Computed values

When Cd4Se3S (Cm, #8) is calculated with PBEsol, the mean distance from Se to its 4 nearest neighbours is 2.631 Å and the mean distance from S to its 4 nearest neighbours is 2.550 Å.